Simulation summary

- the reaction H2O* → OH* + H* on Rh(111) precovered with 7.9 O per nm², 1.01 nm² cell: rev-vdW-DF2 (remark: not checked against measurements; the layer rearranges into a higher form than its reference, and a lower one may exist; the search may have missed a lower arrangement of the layer) energy change of the surface reaction, each species adsorbed on its own 1.01 eV
- BH3* + F* → BH2* + HF* on Mo(110) predosed to 10.7 F per nm², 1.12 nm² cell: optB88-vdW//rev-vdW-DF2 (remark: not checked against measurements; the layer rearranges into a higher form than its reference, and a lower one may exist; an adsorbed state may be short-lived; the layer has a lower arrangement that the search missed) energy change of the surface reaction, each species adsorbed on its own 0.90 eV
- OH-terminated amorphous SiO2 (4.1 OH nm⁻²), reaction [C2H3O2]* + Ru(cymene)(chd) → [C2H3O2]Ru(cymene)* + chd (Ru(cymene)(chd) = (1,3-cyclohexadiene)(p-cymene)ruthenium) at a full inhibitor layer of acetic acid (bound by AcOH + OH* → C2H3O2* + H2O; 3.4 per nm²), less one molecule per cell,, 1.45 nm² cell: r2SCAN+rVV10 (remark: not checked against measurements; one patch of a glass that a learned potential made; the slab has a lower form) overall energy change of reaction from isolated reactants to isolated products 1.56 eV
- amorphous ZrSiO4, reaction Si-O + H2O → Si-OH + H-O of one molecule with one Si-O bond, at one 1.67 Å bond picked as typical, with the attacked Si bonded to 4 O, and the leaving O to 1 Si and 2 Zr at angles of 126° and 129° to the bond: PBE0-D3(BJ) on r2SCAN+rVV10 geometries (remark: the same calculation in r2SCAN+rVV10 missed its lab check on reaction energies; a learned potential made the glass; other bonds change too; the search is unsure in glasses with a metal; the attacked bond doesn't fully break) reaction energy ΔE referenced to the isolated molecule and the bare glass, negative if favorable 0.22 eV
- surface reaction chain-C6(ads) → 2 CCC(ads) on the Si-terminated (10-12) surface of NbSi2, chain-C6: a chain of bare carbon atoms: r2SCAN+rVV10//rev-vdW-DF2 (remark: not checked against measurements; the surface itself rearranges) energy change of the surface reaction, each species adsorbed on its own -0.61 eV
- reaction Co(Me-amd)* → Co* + Me-amd* on Co/Si-terminated CoSi(100), Me-amd: N,N'-dimethylacetamidinate: rev-vdW-DF2 (remark: this method puts whole depositions too far uphill) energy change of the surface reaction, each species adsorbed on its own 0.34 eV
- the reaction SiClF2* → SiClF* + F* on Si-terminated PtSi(011) (axes b < a < c): optB88-vdW//rev-vdW-DF2 (remark: not checked against measurements) energy change of the surface reaction, each species adsorbed on its own -0.15 eV
- otherwise hydrogen-terminated Si(001) 2x1 surface, reaction SiCl2(g) → SiCl2* (addition to dangling bonds; the Si atom bridges the two sites) at the two atoms of one dimer (bare Ge and bare Ge), 2.36 nm² cell: HSE06-D3(BJ)//r2SCAN+rVV10 with a ωB97M-V cluster correction (remark: not checked against measurements) overall reaction energy, from the separated reactants to the product -2.16 eV